formula & symmetry & functional & Voigt–Reuss–Hill shear modulus [GPa] & Young's modulus (Voigt–Reuss–Hill average) [GPa] & second-order elastic constant C11 [GPa] & second-order elastic constant C12 [GPa] & second-order elastic constant C13 [GPa] & second-order elastic constant C33 [GPa] \\
\hline
PdPtSbBi & P3m1 & MACE-MPA-0 (machine-learned potential) & 26.54 & 73.29 & 136.5 & 92.39 & 75.37 & 163.4 \\